First-principles data

ωB97M-V//ωB97X-D3(BJ) run on gaseous Ru(iPrCp)⁻, triplet, anion of: (isopropylcyclopentadienyl)ruthenium (remark: a ground state's spin is unsure) finished: electronic energy of the quintet relative to the triplet = -0.07 eV
HSE06 on r2SCAN+rVV10 geometries run on unsupported 3-cation-layer (010) slab cleaved from ferroelectric o-ZrO2 (Pca21), polar axis c, bare (remark: not checked against measurements; it may have no barrier to the lower form; only metastable; the k-mesh can miss a band edge) finished: ionisation energy (face with the higher vacuum level) = 8.09 eV, ionisation energy (face with the lower vacuum level) = 7.74 eV, electron affinity (face with the higher vacuum level) = 3.29 eV, electron affinity (face with the lower vacuum level) = 2.93 eV, calculated band gap (counting any surface states) = 4.80 eV
r2SCAN+rVV10 run on amorphous SiO2 with an OH coverage of 4.1 nm⁻², etch step (*O)2SiF2 + HF(g) + H2O(g) → (*O)SiF3 + *OH + H2O(g) (HF breaking the Si-O back bond, with H2O as the proton's relay; once the site has reacted with 1 HF), at a site where one Si atom starts bonded to F at 1.57, F at 1.58, O at 1.59, O at 1.61 Å, 1.45 nm² cell (remark: one patch of a glass that a learned potential made; one site of one small amorphous model; the surface is metastable, as it has a lower form) finished: zero-point correction to the activation barrier (from the adsorbed state) = 0.01 eV, zero-point correction to the transition-state energy (relative to the separated reactants) = 0.16 eV, zero-point correction to the co-adsorption energy of both molecules before reaction = 0.16 eV, zero-point correction to the reaction energy (from the separated reactants to the separated products) = 0.09 eV
B2GP-PLYP-D3(BJ)//ωB97X-D3(BJ) run on the gas-phase ion-pair formation e⁻ + Ga(OMe)2 → Ga(OMe)⁺ + OCH3⁻ + e⁻ (remark: not checked against measurements) finished: thermochemical threshold energy at 0 K = 9.14 eV
ωB97M-V//ωB97X-D3(BJ) run on splitting of a free VOF molecule into neutral VO and F fragments (remark: not checked against measurements) finished: bond dissociation energy at 0 K = 5.78 eV
scalar-relativistic PBE0 run on isolated Kr⁰–Ag⁰ atom pair, lowest electronic state found, relative to the separate atoms (remark: not checked against measurements) finished: interaction energy (0.7 Å apart) = 837.0 eV, interaction energy (0.8 Å apart) = 515.2 eV, interaction energy (0.9 Å apart) = 315.5 eV, interaction energy (1 Å apart) = 195.1 eV, interaction energy (1.1 Å apart) = 123.4 eV, interaction energy (1.2 Å apart) = 79.84 eV
optB88-vdW//rev-vdW-DF2 run on cyclo[CH(SiCl3)CHCHCHCH] adsorbed on Sc/Si-terminated ScSi(010) (axes c < a < b) (remark: the same calculation in rev-vdW-DF2 missed its lab check; some starts fell apart, so it may be short-lived) finished: adsorption energy (negative if bound) = -1.99 eV, formation energy (against HCl(g), SiH4(g), CH4(g) and H2(g)) = 1.32 eV
transition-state theory on r2SCAN+rVV10 run on Cu2O(100) with 5.6 bridging OH per 100 Å² (model for the native oxide on copper), MoCl5 adsorbed on a full inhibitor layer of (dimethylamino)trimethylsilane (bound by SiMe3(NMe2) + H* → SiC3H9* + C2H7N; 2.8 per nm²), less one molecule per cell,, 1.43 nm² cell (remark: not checked against measurements; with estimated vibrations) finished: Arrhenius activation energy of molecular desorption (400 °C) = 2.43 eV, log10 of the prefactor of molecular desorption in s⁻¹ (400 °C) = 16.6, log10 of the rate constant of molecular desorption in s⁻¹ (250 °C) = -6.8, log10 of the rate constant of molecular desorption in s⁻¹ (400 °C) = -1.6, log10 of the rate constant of molecular desorption in s⁻¹ (550 °C) = 1.7
a collision-limit estimate on r2SCAN-D4//PBE0-D3(BJ) run on gas-phase reaction Ru(iPr-fmd)2 → Ru(iPr-fmd) + iPr-fmd, iPr-fmd: N,N'-diisopropylformamidinato (remark: not checked against measurements; a ground state's spin is unsure) finished: log10 of an upper bound on the high-pressure rate constant in s⁻¹ (200 °C) = -24.7, log10 of an upper bound on the high-pressure rate constant in s⁻¹ (300 °C) = -16.6, log10 of an upper bound on the high-pressure rate constant in s⁻¹ (400 °C) = -10.8
HSE06 run on wurtzite Al0.67Sc0.33N alloyed with Ga at 25% of the cation sites, stress-free, one quasi-random Al20Sc16Ga12N48 cell finished: longitudinal sound speed along c at open circuit = 8.08 km/s
DD-r2SCAN run on alpha-Al2O3, Hf_Al, in its lowest form at each charge (remark: not checked against measurements) finished: lowest principal value of the elastic dipole (positive if it expands the crystal) (charge +1, Fermi level at the valence band top) = 16.2 eV, middle principal value of the elastic dipole (positive if it expands the crystal) (charge +1, Fermi level at the valence band top) = 16.2 eV, highest principal value of the elastic dipole (positive if it expands the crystal) (charge +1, Fermi level at the valence band top) = 20.3 eV
r2SCAN+rVV10 run on unsupported 6-cation-layer HfO2 (-111) slab cleaved from the monoclinic P21/c phase, bare, doped with 2 Sm for Hf and 1 O vacancy per 44 Å² cell, dopants in the outermost cation layer (remark: not checked against measurements) finished: mean effective coordination number of Sm = 5.45, mean bond length of Sm = 2.301 Å, mean Bader charge of Sm = 2.13 e, shortest distance from Sm to Sm = 3.54 Å, shortest distance from Sm to O vacancy = 2.06 Å, mean change in the bond vectors far from the dopants = 0.01 Å
RPBE run on Σ3 (110) twist grain boundary in L12 Al3Sc (remark: not checked against measurements) finished: grain boundary energy = 0.893 J/m²
HSE06 (relaxed in HSE06) run on F on O's site in amorphous In-Zn oxide (In:Zn = 1:5), at an O site originally bonded to Zn at 1.93 Å, Zn at 1.99 Å, Zn at 2.04 Å, Zn at 2.07 Å (remark: a learned potential made the glass; not checked against measurements; one site in one model; in a larger cell the conduction band may take its electrons) finished: transition level below conduction band (+1/-1) = -1.12 eV
ωB97M-V//ωB97X-D3(BJ) run on gaseous Si(OMe), name: methoxosilicon finished: Si 3p share of the orbital emptied by vertical ionization = 92 %, O 2p share of the orbital emptied by vertical ionization = 4 %, root-mean-square radius of the orbital emptied by vertical ionization = 1.7 Å
r2SCAN+rVV10 run on polar orthorhombic (Pca21) ZrO2 with Ce on 12.5% of the cation sites, with the dopants filling adjacent cation planes in turn, normal to the polar phase's b axis, stress-free, Zr28Ce4O64 cell, uniform polarization reversal through the tetragonal structure finished: mean travel of the anions relative to the cations = 0.513 Å, effective charge of an anion over its travel = -1.96 e
harmonic transition-state theory on rev-vdW-DF2 run on elementary step *Al(CH3)2 + *MoOCl3 → *Al(CH3)2Cl + *MoOCl2 on the Mo(110) surface (remark: this method missed its lab check on barriers; further bonds break past the saddle) finished: log10 of the forward rate constant in s⁻¹ (200 °C, per site at unit coverages) = 10.9, log10 of the forward rate constant in s⁻¹ (300 °C, per site at unit coverages) = 11.1, log10 of the forward rate constant in s⁻¹ (400 °C, per site at unit coverages) = 11.3, log10 of the backward rate constant in s⁻¹ (300 °C, per site at unit coverages) = 12.3
DD-PBE0 on r2SCAN+rVV10 geometries run on perovskite CaTiO3 with 1 Ga for Ti and 1 Nb for Ti in 8 formula units, lowest arrangement found, stress-free, space group P1 (remark: not checked against measurements) finished: calculated band gap = 3.91 eV
HSE06 run on GaN, Rh_Ga, in its lowest form at each charge (remark: not checked against measurements) finished: change in formation energy at a hydrostatic volume change of -1.5% (charge +1, Fermi level at the valence band top) = 57 meV, change in formation energy at a hydrostatic volume change of +1.5% (charge +1, Fermi level at the valence band top) = -55 meV, change in formation energy at -2% biaxial strain in the (001) plane (charge +1, Fermi level at the valence band top) = 271 meV, change in formation energy at +2% biaxial strain in the (001) plane (charge +1, Fermi level at the valence band top) = -132 meV, change in formation energy at -1% strain under uniaxial stress along [100] in the most favourable orientation (charge +1, Fermi level at the valence band top) = 46 meV, change in formation energy at +1% strain under uniaxial stress along [100] in the most favourable orientation (charge +1, Fermi level at the valence band top) = -54 meV
a collision-limit estimate on PBE0-D3(BJ) run on gas-phase reaction GeCl3(OSiH3) → GeCl3 + OSiH3 (remark: not checked against measurements) finished: log10 of an upper bound on the high-pressure rate constant in s⁻¹ (200 °C) = -25.9, log10 of an upper bound on the high-pressure rate constant in s⁻¹ (300 °C) = -18.1, log10 of an upper bound on the high-pressure rate constant in s⁻¹ (400 °C) = -12.7
harmonic transition-state theory on optB88-vdW//rev-vdW-DF2 run on reaction Ti(N(CH3)2)3(Cp)* → Ti(CH3NCH2)(N(CH3)2)2(Cp)* + H* on Al-terminated Al3Ti(110) (remark: the same calculation in rev-vdW-DF2 missed its lab check on barriers) finished: log10 of the forward rate constant in s⁻¹ (200 °C) = 0.3, log10 of the forward rate constant in s⁻¹ (300 °C) = 2.4, log10 of the forward rate constant in s⁻¹ (400 °C) = 3.8, log10 of the backward rate constant in s⁻¹ (300 °C, per site at unit coverages) = 6.1, log10 of the reaction probability per collision from the gas (300 °C) = -7.8
rev-vdW-DF2 run on reaction Ni(dmap)* → Ni(CH3N(CH3)CH2C(CH3)O)* + H* on Ni/Si-terminated NiSi(111), dmap: 1-dimethylamino-2-propoxide (remark: this method missed its lab check; the barrier may be too low, as DFT didn't follow the whole path) finished: activation barrier from the adsorbed reactant = 1.82 eV
r2SCAN run on interstitial K in amorphous ZrSiO4, charge +1, mean over cells' lowest sites (remark: this method missed its lab check; a learned potential made the glass) finished: distance from K to its nearest atom = 2.62 Å
r2SCAN run on InGaZnO4 (amorphous, quench rate = 3 K/ps), O atom (bonded to 1 In and 3 Ga; 3.10 Å from the defect) at an O vacancy (charge 0; the missing O was bonded to 3 In and 1 Zn; nearest metals In at 1.4 Å, In at 2.0 Å, In at 2.7 Å, Zn at 2.7 Å and Ga at 3.1 Å) (remark: such values missed their lab check; a learned potential made the glass; it may ionize in a larger cell) finished: quadrupole coupling C_Q of ¹⁷O = 2.67 MHz, field-gradient asymmetry η = 0.79